Simulation summary

- CdTe (F-43m), in biaxial tension in (110), equal strains in the plane, free along its normal: r2SCAN (remark: past the first instability in r2SCAN) in-plane normal stress in the [001] direction at the highest stress (tensile positive, compressive negative) 6.27 GPa, in-plane normal stress perpendicular to [001] at maximum stress (tension positive) 6.64 GPa, d_min(Cd–Te) at peak stress (neighbor pairs of the unstrained lattice) 2.89 Å, largest separation of initially neighbouring cadmium and tellurium atoms at the highest stress reached 3.27 Å
- Ru (Fm-3m), in uniaxial strain normal to (100), lateral lattice held: r2SCAN (remark: run without spin, though a magnetic state lies lower at the highest stress; past the first instability in r2SCAN) in-plane normal stress in the [010] direction at the highest stress (tensile positive, compressive negative) 28.0 GPa, in-plane normal stress perpendicular to [010] at maximum stress (tension positive) 28.0 GPa, shortest Ru–Ru bond length at peak stress among bonds present in the unstrained crystal 2.68 Å, longest Ru–Ru bond length at peak stress (bonds as defined in the unstrained crystal) 3.06 Å